Calculated properties

A Cl atom (bonded to Si, and to W of the surface; one of 2 alike) of intact adsorbed Si(nPr)Cl3 on clean (110) surface of tungsten (coverage 0.88 per nm²) was studied in r2SCAN ΔSCF on r2SCAN+rVV10 geometries (remark: its lab check passed, but had no case like this; at best metastable, as a reacted form is lower), where its Cl 2p3/2 core-level binding energy relative to E_F (calibrated against one experimental peak) equals 200.51 eV. Within HSE06, Mg-site Sc complexed with a vacancy on the O sublattice in MgO (charge 0, spin 1/2, about C2v symmetry, nucleus: Sc with 5 O at 2.13 to 2.25 Å, part of the defect and with the most spin) (remark: transition-metal guests' couplings missed their lab check; the orbital term is left out, and may be large) is found to have an A(⁴⁵Sc) principal value of smallest magnitude of -18.0 MHz, a principal ⁴⁵Sc hyperfine coupling constant (second largest in magnitude) of -18.6 MHz, a ⁴⁵Sc A-tensor principal component of largest magnitude of -122 MHz and a core-polarization contribution to the ⁴⁵Sc isotropic hyperfine coupling constant of -117 MHz. Within rev-vdW-DF2, solid Y(C5H4SiMe3)3 (C5H4SiMe3 has SMILES C[Si](C)(C)c1cc[cH-]c1) (molecular crystal, space group Pbca, 8 formula units per primitive cell) (remark: this method missed its lab check on differences between like compounds; this functional's sublimation energies depend on the pseudopotentials) is found to have an E_sub (no ZPE or thermal corrections) of 156.6 kJ/mol, an estimated sublimation enthalpy ΔH_sub at 298 K (static ΔE_sub − 2RT) of 151.7 kJ/mol, an E_coh (relative to isolated molecules at the in-crystal geometry) of 165.1 kJ/mol and an energy change upon gas-phase geometry optimization of a molecule extracted from the crystal of -8.5 kJ/mol. Within LC-ωPBE-D3(BJ)/SMD//B3LYP-D4, HF2⁻-induced cleavage of the Si-C bond of SiF3-CH2Cl in water (cluster model of an as-deposited or plasma-treated low-k film) (3 further explicit waters, etchant at 1 mol/L, associative path) (remark: this method missed its lab check; the change with temperature is unreliable) is found to have a lg(k/s⁻¹) per bond from Eyring theory at 80 °C and c(etchant) = 1 mol/L of -1.3. One impact of a neutral 50 eV Ar atom on clean Si(100)-p(2×2) asymmetric-dimer surface after addition of 10.2 Cl/nm² (incident along the normal, aimed at a point 0.1 Å from the middle of the widest gap between the top atoms, on a line that passes 0.29 Å from Cl 1.1 Å below the top and 0.60 Å from Si 3.0 Å below the top, slab at 0 K, depths below the host's highest atom, negative above it) was studied in r2SCAN molecular dynamics (remark: one trajectory, not a mean), where its ΔE_pot(t = 35.3 fs) equals 4.12 eV, its ΔE_pot(t = 52.4 fs) equals 15.80 eV, its ΔE_pot(t = 123.2 fs) equals 28.13 eV, its ΔE_pot(t = 206.6 fs) equals 25.15 eV, its ΔE_pot(t = 290.3 fs) equals 21.84 eV and its ΔE_pot(t = 374.3 fs) equals 20.20 eV. The band of the antisymmetric deformation of CH3 bonded to Pt (mixed with the antisymmetric deformation of CH3 bonded to two Mo and Pt; 2 modes per cell) at the reacting site after the step Pt(MeCp)Me3 → Pt(MeCp)Me2* + Me* on bare Mo(110) (1.1 nm² cell) was studied in PBEsol (remark: such values missed their lab check in r2SCAN+rVV10; other bonds also changed, which the equation doesn't show; the product may have lower forms), where its harmonic freq. (intensity-weighted avg.) equals 1378 cm⁻¹. Ca/Zr co-substituted AlN in the layered hexagonal phase, kept flat, with cation-site fractions of 16.7% and 16.7%, respectively (clamped to the wurtzite phase's (0001) plane at +2% biaxial strain, one quasi-random Al32Ca8Zr8N48 cell) was studied in r2SCAN+rVV10, where its average Bader charge per Al atom equals 2.50 e, its average Bader charge per Ca atom equals 1.39 e, its average Bader charge per Zr atom equals 2.29 e and its average Bader charge per N atom equals -2.28 e. an Au atom occupying an Ru site in amorphous Ru80P20 (mean over sites) was studied in RPBE on r2SCAN geometries (remark: the same calculation in r2SCAN missed its lab check; a learned potential made the glass; sites were chosen for an easy hop of the host's atom), where its vacancy-hop activation energy relative to Ru self-diffusion (migration barrier difference minus binding energy) equals -0.76 eV. An O atom (neighbours In at 2.05 Å (which has 4 O), In at 2.10 Å (5 O), In at 2.14 Å (3 O); 2.82 Å from the defect) at an O vacancy holding one H (charge 0; as H on metal; the missing O was bonded to 2 In and 1 Ga; nearest metals Ga at 1.8 Å, In at 2.3 Å, Zn at 2.9 Å, In at 3.0 Å and Ga at 3.1 Å) in underdense amorphous InGaZnO4 of density 4.75 g/cm³ was studied in LAK on r2SCAN geometries (remark: not checked against measurements; a learned potential made the glass; this form is never the stable one in HSE06), where its ¹⁷O isotropic hyperfine coupling constant equals -109 MHz, its principal ¹⁷O hyperfine coupling constant of smallest magnitude equals -96.0 MHz, its intermediate-magnitude principal value of the ¹⁷O hyperfine tensor equals -97.0 MHz and its largest-magnitude principal value of the ¹⁷O hyperfine tensor equals -134 MHz. gaseous Mg(CF3)2 (name: bis(trifluoromethyl)magnesium) was studied in binary-encounter-Bethe (BEB) theory on G0W0 levels//ωB97X-D3(BJ) (remark: not checked against measurements), where its peak position of the electron-impact ionization cross section equals 108 eV. Within ωB97M-V/SMD//B3LYP-D4, the aqueous cleavage of the Ge-Si bond of GeH(SiH3)(OH)-SiH3 (a cluster model of SiGe) by acid hydrolysis with H3O⁺ (3 further explicit waters, etchant at 1 mol/L, direct path with no adduct) (remark: this method missed its lab check; the change with temperature is unreliable; a structure keeps a stray imaginary mode; probably too high, as the hydronium must stay beside the bond; ωB97M-V's barriers for Ge and SiGe are far above those from measured etch rates) is found to have a Gibbs free energy barrier at 80 °C (largest rise from the reactants or any preceding minimum) of 194.9 kJ/mol, a lg(k/s⁻¹) per bond from Eyring theory at 80 °C and c(etchant) = 1 mol/L of -16.0, a Gibbs free energy barrier at 160 °C (largest rise from the reactants or any preceding minimum) of 209.8 kJ/mol and a lg(k/s⁻¹) per bond from Eyring theory at 160 °C and c(etchant) = 1 mol/L of -12.3. Within ωB97M-V//r2SCAN+rVV10, the reaction Hf(NMe2)* + F* + HNMe2(g) → Hf(NMe2)2* + HF(g) at a top Hf atom (originally bonded to 6 F; already out on the surface, 6.3 Å from its lattice site) on fluorinated monoclinic HfO2(-111), with 18.3 F per nm² (in a rebuilt form of the surface, 1.31 nm² cell) (remark: not checked against measurements; includes a rearrangement of the surface; the surface has many rebuilt forms, and lower ones may exist; the surface is metastable, as it has a lower form) is found to have a reaction energy of ligand uptake of 1.00 eV. Within r2SCAN+rVV10 on r2SCAN geometries, an extra Bi atom in amorphous La2O3 (charge +3, Fermi level at mid-gap, mean over cells' lowest sites) (remark: not checked against measurements; a learned potential made the glass; the glass settled further in some cells) is found to have an insertion energy relative to bulk Bi of 0.17 eV and a solution energy relative to a free Bi atom of -2.37 eV. hydrolytic cleavage of the vanadium–oxygen bond of the V2O5 model compound VO(OH)2-OVO(OH)2 by H2O in an aqueous medium (3 further explicit waters, in pure water, hydrolysis) was studied in LC-ωPBE-D3(BJ)/SMD//B3LYP-D4 (remark: this method missed its lab check; the change with temperature is unreliable; the metal has fewer neighbors than in many solids, so may react far more easily than its film; the metal may hold too few waters; ωB97M-V's barriers on metals are below measured ones; forms with a further bridge, which can be much lower, were left out), where its common logarithm of the transition-state theory (TST) rate per bond per second in pure water at 80 °C equals 4.4 and its common logarithm of the transition-state theory (TST) rate per bond per second in pure water at 160 °C equals 4.1. O-site Cl complexed with Zr-site Sc in monoclinic ZrO2 (charge -1, spin 1/2, on the O site with 3 Zr at a mean 2.09 Å, about C1 symmetry, nucleus: Cl with 1 Sc at 2.40 Å, 2 Zr at 2.44 to 2.56 Å and 3 O at 2.69 to 2.74 Å, part of the defect, 2.44 Å from the atom with the most spin) was studied in DD-PBE0 on HSE06 geometries (remark: the isotropic part lacks core polarization), where its isotropic hyperfine parameter A_iso of chlorine-35 equals -2.07 MHz and its b(³⁵Cl) (with A∥ = a + 2b) equals 0.42 MHz. Within LAK on r2SCAN geometries, a Ga atom (bonded to 5 O; 3.96 Å from the defect) at interstitial H (charge -1; as a hydroxyl; nearest metals Ga at 2.4 Å, Ga at 2.6 Å, Ga at 2.6 Å, In at 2.7 Å and In at 3.4 Å) in a-In-Ga-O (cation ratio In:Ga = 1:1) (remark: such values missed their lab check; a learned potential made the glass; metals trap two of the electrons, and in HSE06 such forms are almost never as stable as charge +1) is found to have a NQCC C_Q for Ga-71 of 15.8 MHz.